SrNpO2(SeO3)2 (P-1) / r2SCAN+U / electrons per atom (filled shells, O 2p): 4.7 / band centre from the valence band top (filled shells, O 2p): -2.42 eV
Ti3Cu3Ga2 (Pmmm) / r2SCAN / electrons per atom (filled shells, Ga 4p): 2.7 / band centre from the Fermi level (filled shells, Ga 4p): -3.05 eV
Cs2Ni2RhS4 (Fmmm) / r2SCAN+rVV10 / electrons per atom (filled shells, S 3p): 4.7 / band centre from the Fermi level (filled shells, S 3p): -4.03 eV
Y2Ir4SnGe3 (P-4m2) / r2SCAN / electrons per atom (filled shells, Sn 5p): 2.6 / band centre from the Fermi level (filled shells, Sn 5p): -4.20 eV / electrons per atom (filled shells, Ge 4s): 1.4 / band centre from the Fermi level (filled shells, Ge 4s): -9.68 eV / electrons per atom (filled shells, Ge 4p): 2.9 / band centre from the Fermi level (filled shells, Ge 4p): -4.20 eV